First-principles data

Within GW (G0W0 from PBE), intermetallic MnFe in Pm-3m, #221 is found to have a mean density of states in a window of roughly ±0.2 eV centred on E_F of 1.047 states/eV per atom and a spin polarization near the Fermi level of 55.59 %.